Simulation summary

| formula | space group | system | theory | calculated smallest direct gap [eV] | measured |
|---|---|---|---|---|---|
| γ-trisilicon tetranitride | - | +0.8% uniaxial strain along [001] | LAK | 4.362 | unstrained Si3N4 (c (cubic), Fd-3m): band gap = 4.8 eV |
| Ba4SnSiTe8 | Pm | - | HISS | 1.732 | - |